Task: estimate the DFT (PBEsol) result for a (001) film of RuNiSi (about 10 Å thick (on the ordered crystal's own axes), with Pd for the outermost Ni).
Answer: density of states within about 0.2 eV of the Fermi level 0.864 states/eV per atom

Task: estimate the DFT (PBEsol) result for a (112̄0)-oriented surface of NiAs-type IrSb (6.0 Å thick).
Answer: density of states within about 0.2 eV of the Fermi level 0.850 states/eV per atom